When the (100) surface of B19 TiPd (Pmma) (6.8 Å film) is calculated with DFT-PBEsol, the D(E) averaged from about 0.2 eV below to about 0.2 eV above EF is 1.638 states/eV per atom. We ran HISS on the (11-20) surface of RbZnP (P63/mmc) (8.1 Å film) and found that its electron affinity is 1.84 eV. We ran DFT-r2SCAN on the scandium copper selenide Sc5CuSe8 (F-43m, No. 216) and found that its ΔEf is -1.74 eV per atom. When Ti3Te2 (I4/mmm) is calculated with HSE06+D3(BJ), the calculated VBM–CBM gap is 0.00 eV. We ran optB88-vdW on the (001) Sr2CuP2O8 surface (C2/m, No. 12) (18.8 Å thick) (remark: not the ground state) and found that its calculated VBM–CBM gap is 0.29 eV. We ran HSE12 on a neutral missing Se atom (site 2 of 2) in Pb6S2Se3Te (P-1, No. 2) (36-atom simulation cell) and found that its calculated width of the largest electronic gap close to EF is 0.753 eV and its calculated E_LUMO − E_HOMO is 0.753 eV. We ran DFT-r2SCAN on a (001) film of Ce2S3 (about 8 Å thick) and found that its maximum local spin moment is 0.970 Bohr magnetons. When the (001) surface of ZrInSn (Cmcm) (10.4 Å film) is calculated with DFT-r2SCAN, the E_surf is 1.16 J/m^2.